Calculated properties

Task: estimate the DFT (PBEsol) result for TaNbCN [P3m1] (remark: doubtful: the cell and its end members may not have kept one structure).
Answer: energy relative to the composition-weighted average of TaNbN2 and TaNbC2 in their P-6m2 forms -31.99 meV atom⁻¹

Q: What does PET-OMat-S (machine-learned potential) give for Ta2Nb2C3N [P3m1] (remark: doubtful: the cell and its end members may not have kept one structure)?
A: The energy relative to the composition-weighted average of TaNbN2 and TaNbC2 in their P-6m2 forms is -17.39 meV atom⁻¹.